compound & space group & functional & result \\
\hline
SnHfC$_6$ & P6$_3$mc & r²SCAN & d$_h$ 11.2 pC/N; minimum principal piezoelectric strain coefficient for a field along the polar axis -1.9 pC/N; largest shear piezoelectric strain constant 5.9 pC/N; k²_max (thickness-shear mode) 0.4 % \\
NbOF$_3$ & Cc & r²SCAN & d$_h$ 15.6 pC/N; largest shear piezoelectric strain constant 30.6 pC/N; k²_max (thickness-shear mode) 14.0 % \\
NaNbO3 & R3c & r²SCAN & d$_h$ 13.9 pC/N; minimum principal piezoelectric strain coefficient for a field along the polar axis -0.9 pC/N; largest shear piezoelectric strain constant 172.4 pC/N; k²_max (thickness-shear mode) 65.2 % \\
GaMgBaLiS$_4$ & I$\bar{4}$ & r²SCAN & d$_h$ 0.0 pC/N; largest shear piezoelectric strain constant 18.1 pC/N; k²_max (thickness-shear mode) 5.1 % \\
Nb$_2$Sr$_2$O$_7$ & Ima2 & r²SCAN & d$_h$ 8.2 pC/N; minimum principal piezoelectric strain coefficient for a field along the polar axis -13.6 pC/N; largest shear piezoelectric strain constant 55.0 pC/N; k²_max (thickness-shear mode) 22.0 % \\
WMgHoLiN$_4$ & Pna2$_1$ & r²SCAN & d$_h$ 44.2 pC/N; minimum principal piezoelectric strain coefficient for a field along the polar axis -65.4 pC/N; largest shear piezoelectric strain constant 155.4 pC/N; k²_max (thickness-shear mode) 60.8 % \\
zinc-blende AlN & - & r²SCAN & d$_h$ 0.0 pC/N; largest shear piezoelectric strain constant 2.6 pC/N; k²_max (thickness-shear mode) 1.8 % \\
2H-SiC & - & r²SCAN & d$_h$ 0.1 pC/N; minimum principal piezoelectric strain coefficient for a field along the polar axis -0.2 pC/N; largest shear piezoelectric strain constant 0.7 pC/N; k²_max (thickness-shear mode) 0.1 % \\
V$_2$Bi$_{24}$O$_{41}$ & P222 & r²SCAN & d$_h$ 0.0 pC/N; largest shear piezoelectric strain constant 51.4 pC/N; k²_max (thickness-shear mode) 3.7 % \\
SiO$_2$ & Ama2 & r²SCAN & d$_h$ 0.3 pC/N; minimum principal piezoelectric strain coefficient for a field along the polar axis -0.8 pC/N; largest shear piezoelectric strain constant 5.0 pC/N; k²_max (thickness-shear mode) 1.9 % \\
Mg2TaN3 & Cmc21 & r²SCAN & d$_h$ 6.1 pC/N; minimum principal piezoelectric strain coefficient for a field along the polar axis -11.3 pC/N; largest shear piezoelectric strain constant 28.4 pC/N; k²_max (thickness-shear mode) 22.1 %; clamped piezoelectric film sensing FoM 15.9 GV/m \\
GaBiO$_3$ & R3c & r²SCAN & d$_h$ 27.6 pC/N; minimum principal piezoelectric strain coefficient for a field along the polar axis 5.5 pC/N; largest shear piezoelectric strain constant 373.3 pC/N; k²_max (thickness-shear mode) 74.4 % \\
ordered NaSn$_{0.5}$Ge$_{0.5}$Br$_3$ & R3 & r2SCAN+rVV10 & d$_h$ 84.1 pC/N; minimum principal piezoelectric strain coefficient for a field along the polar axis 17.1 pC/N; largest shear piezoelectric strain constant 100.6 pC/N; k²_max (thickness-shear mode) 30.7 % \\
ScAl7N8 & Pm & r²SCAN & d$_h$ 0.4 pC/N; largest shear piezoelectric strain constant 4.7 pC/N; k²_max (thickness-shear mode) 3.5 %; clamped piezoelectric film sensing FoM 8.6 GV/m \\
NbCsO$_2$F$_2$ & Amm2 & r²SCAN & d$_h$ 13.7 pC/N; minimum principal piezoelectric strain coefficient for a field along the polar axis -5.5 pC/N; largest shear piezoelectric strain constant 209.1 pC/N; k²_max (thickness-shear mode) 81.1 % \\
SrZnSiS4 & P31 & r2SCAN+rVV10 & d$_h$ 0.3 pC/N; minimum principal piezoelectric strain coefficient for a field along the polar axis -0.4 pC/N; largest shear piezoelectric strain constant 2.8 pC/N; k²_max (thickness-shear mode) 0.2 % \\
Li2LaAlSe4 & I-42m & r²SCAN & d$_h$ 0.0 pC/N; largest shear piezoelectric strain constant 13.6 pC/N; k²_max (thickness-shear mode) 0.5 % \\